Simulation summary

hydroxylated (101) face of α-cristobalite SiO<sub>2</sub> with 4.9 OH nm⁻² present as single silanols, band of the C-H stretch of CH bonded to two C and Zr (5 modes per cell) at the reacting site after the step O-SiMe3* + ZrCp(NMe2)3 → O-Zr(C5H5)(NMe2)2* + SiMe3(NMe2) (earlier: SiMe3(NMe2) binds at O-H and loses NMe2 as HNMe2), slab model with a cell area of 1.6 nm² | rev-vdW-DF2 (remark: such values missed their lab check in r2SCAN+rVV10; the product may have lower forms) | intensity-weighted mean harmonic frequency 3146 cm-1